Computed values

| compound | space group | theory | remark | isotopically pure lattice thermal conductivity κ_pure at 300 K, averaged over x, y and z [W m⁻¹ K⁻¹] |
|---|---|---|---|---|
| 2H-WS2 | P63/mmc | rev-vdW-DF2 | doubtful: two programs disagree under rev-vdW-DF2 | 162.4 |
| cubic gallium nitride | - | PBEsol | - | 293.9 |
| zinc-blende ZnS | - | PBEsol | - | 47.97 |
| fluorite calcium fluoride | - | PBEsol | doubtful: two programs disagree under PBEsol | 9.582 |